Calculated properties

tetragonal cadmium pyroniobate (Cd2Nb2O7) (I-42d), (301) facet
functional: DFT-r2SCAN
specific surface energy: 1.17 J/m²